DFT results

Nb4W (space group I4/m, tetragonal), +0.75% biaxial strain in the (001) plane by MACE-MPA-0 (machine-learned potential) -> lowest zone-centre optic mode frequency (negative when imaginary) 129.8 cm^-1
TaCo2Al (space group Fm-3m), -1.5% uniaxial strain along [110] by HSE06 -> lowest zone-centre optic mode frequency (negative when imaginary) 195.5 cm^-1
TaRh2 (space group Cmcm, orthorhombic), -3.6% biaxial strain in the (010) plane, other dimensions held by SevenNet-l3i5 (machine-learned potential) -> lowest zone-centre optic mode frequency (negative when imaginary) 77.41 cm^-1
CaCuAl (space group P4/nmm, tetragonal) by PET-MAD-S 1.6 (machine-learned potential) -> lowest zone-centre optic mode frequency (negative when imaginary) 127.7 cm^-1
La2NiO2 (space group I4/mmm, tetragonal) by HSE12 -> lowest zone-centre optic mode frequency (negative when imaginary) 77.84 cm^-1
Y2ScInN4 (space group Cmmm), -1% uniaxial strain along [010] by PBEsol -> lowest zone-centre optic mode frequency (negative when imaginary) 82.82 cm^-1
Zr2Si2TeSe (space group P4mm, tetragonal), +2% biaxial strain in the (110) plane, other dimensions held by HSE06 -> lowest zone-centre optic mode frequency (negative when imaginary) 81.44 cm^-1
Hf2TaC2 (space group R-3m, rhombohedral) by PET-OMAD-S (machine-learned potential) -> lowest zone-centre optic mode frequency (negative when imaginary) 107.3 cm^-1
ordered PbSe0.5Te0.5 (space group P4/nmm, tetragonal), +1.6% biaxial strain in the (001) plane by PET-OMat-S (machine-learned potential) -> lowest zone-centre optic mode frequency (negative when imaginary) -53.29 cm^-1
WPt3S8 (space group P-3m1, trigonal) by GFN1-xTB (tight binding) (remark: doubtful: it relaxed to a cell whose proportions differ from the given one's by over 8%) -> lowest zone-centre optic mode frequency (negative when imaginary) -26.82 cm^-1
CsBi2F7 (space group Cmmm, orthorhombic), +0.75% uniaxial strain along [001] by HSE06 -> lowest zone-centre optic mode frequency (negative when imaginary) -97.14 cm^-1
Cs2P2SO5 (space group Imm2, orthorhombic), -1% biaxial strain in the (001) plane by r2SCAN -> lowest zone-centre optic mode frequency (negative when imaginary) -30.83 cm^-1, direction-averaged optical dielectric constant 2.334, polarization-averaged long-wavelength refractive index 1.528